DFT results

crystal, system, functional, remark, result
"missing In atom near the Al2O3/InP(001) interface, In-terminated on the InP side", "0.2 Å deep in InP, measured from interface 1 (upper cation-terminated (001) face of InP against Al2O3), 3 O + 2 P neighbours", r2SCAN meta-GGA, one site in one model; a metastable level in HSE06; not converged with the cell's size; a charge may be bound only by the small cell; the same calculation in HSE06 missed its lab check, "trap energy ET − EV for the -2/-3 transition, with respect to the InP valence band 0.88 eV"
the reaction SiH3N(CH3)2* → SiH2N(CH3)2* + H* on Si-terminated C54-TiSi2(111) precovered with 8.8 Si per nm², 1.36 nm² cell, RPBE//rev-vdW-DF2, it binds differently on the clean surface, "change in transition-state energy from the clean surface, with both energies relative to the gas 0.89 eV"
a-InGaO (In:Ga = 2:1), "O atom (bonded to 2 In and 1 Ga at 1.83 to 2.20 Å), pristine structure from quench run 7", LAK on r2SCAN geometries, such values missed their lab check; a learned potential made the glass, C_Q(¹⁷O) 4.41 MHz
hydroxylated (0001) surface of wurtzite ZnO with 5.6 bridging OH groups per nm², "surface O atom (bonded to H and 2 Zn; 0.2 Å above the adsorbate-free surface's top heavy atom; one of 2 alike) beside the adsorbed product of the step O-H* + AlMe2(OiPr) → O-AlMe(OiPr)* + CH4, adsorbate coverage of 0.92 per nm²", r2SCAN ΔSCF on r2SCAN+rVV10 geometries, "its lab check passed, but had no case like this; the slab has an unscreened polarization field; the slab's own field lowers the top's lines by roughly 0.2 eV against the substrate's; the product may have lower forms", binding energy Eb of the oxygen 1s level with respect to the vacuum level of the surface without adsorbates (calibrated to one measured line) 534.24 eV; binding energy offset of the oxygen 1s photoemission peak from the substrate's own peak 0.96 eV; initial-state contribution to the substrate-referenced oxygen 1s binding-energy shift -0.05 eV
SiClN(CH3)2* → SiN(CH3)2* + Cl* on Si-terminated HfSi(210) (b < c < a), -, r2SCAN+rVV10//rev-vdW-DF2, not checked against measurements, ΔE of reaction with adsorbates at infinite separation -0.26 eV
reaction AlH3(N(CH3)3)* → AlH2(N(CH3)3)* + H* on Rh(111) precovered with 1.3 hfac per nm², "1.57 nm² cell, hfac: hexafluoroacetylacetonate", RPBE//rev-vdW-DF2, the clean surface's value is doubtful; the clean surface's cell may differ in width, "change in transition-state energy from the clean surface, with both energies relative to the gas -0.42 eV"
bare bixbyite Y2O3(111), "surface O atom (bonded to 3 Y, and to Mo of the adsorbate; 0.4 Å above the adsorbate-free surface's top heavy atom) beside reacted MoF6 (split into F5Mo (on O and Y) and F (on Y)), coverage 0.52 per nm²", r2SCAN on r2SCAN+rVV10 geometries, "other products may be lower; less sure, as electrons probably drifted into a level that the hole pulls down", "O Bader charge (core-hole state, incl. hole charge) -0.72 e"
protonolysis reaction HfCl4 + CH3CH(CH3)OH → Hf(CH3CH(CH3)O)Cl3 + HCl in the gas phase, -, transition-state theory with Eckart tunneling on PW6B95-D3(BJ)//ωB97X-D3(BJ), the same calculation in ωB97M-V missed its lab check on rates, "log10 k at 100 °C (high-pressure limit, k in cm³ molecule⁻¹ s⁻¹) -14.4; log10 k at 200 °C (high-pressure limit, k in cm³ molecule⁻¹ s⁻¹) -14.4; log10 k at 300 °C (high-pressure limit, k in cm³ molecule⁻¹ s⁻¹) -14.5; log10 k at 400 °C (high-pressure limit, k in cm³ molecule⁻¹ s⁻¹) -14.5"
nitrogen vacancy with an added chlorine atom near the interface of SiO2 deposited on the polar faces of GaN, "d = 1.3 Å into GaN, interface 1: Ga-polar GaN(0001)/SiO2", HSE06 hybrid DFT, one site in one model; shallow levels aren't counted, stable charge state at the VBM of GaN 2 e; stable charge q at the GaN conduction-band edge Fermi level position 0.00 e
0.25 ML O(hcp)/Ru(0001)-(2×2), "I atom (bonded to Si) of intact adsorbed SiI4, adsorbate coverage of 0.99 per nm²", RPBE ΔSCF on r2SCAN+rVV10 geometries, "its lab check passed, but had no case like this; at best metastable, as a reacted form is lower; a charge-transfer final state, so the main line may lie higher", I 3d5/2 core-level binding energy relative to EF (calibrated against one experimental peak) 619.28 eV
"hydroxylated α-cristobalite SiO2(101) (single silanols, 4.9 OH/nm²)", "C atom (in C8H23N4Ta; bonded to 3 H and N; one of 7 alike) of the adsorbed product of the step O-Ta(NMe2)4* + H → O-Ta(NMe2)3(NMeCH2)* + H2 (earlier: Ta(NMe2)5 binds at O-H and loses NMe2 as HNMe2), adsorbate coverage of 0.61 per nm²", PBEsol ΔSCF on r2SCAN+rVV10 geometries, not checked against measurements; the product may have lower forms, ΔEB(C 1s) relative to C bonded to 3 H and N in the free Ta(NMe2)5 molecule 0.26 eV
amorphous ZrF4 model, "reaction Zr* + 4 F* + CH3OH(g) → Zr vacancy + ZrF3(OCH3)(g) + HF(g) at a top Zr atom (originally bonded to 6 F), 1.39 nm² surface cell", HSE06-D3(BJ)//r2SCAN+rVV10, r2SCAN+rVV10 missed its lab check on which materials etch; one site of one small amorphous model, total reaction energy per atom removed 3.05 eV